First-principles data

Tl2O, 2D form; r²SCAN; electron affinity 3.75 eV